Computed values

## orthorhombic Al2B2Sb3P in No. 42
PBEsol results
mixing enthalpy with respect to P-4m2 AlBSb2 and P-4m2 AlBP2: 26.41 meV atom⁻¹

## AlBSbP in I212121
PBEsol results
mixing enthalpy with respect to P-4m2 AlBSb2 and P-4m2 AlBP2: 21.96 meV atom⁻¹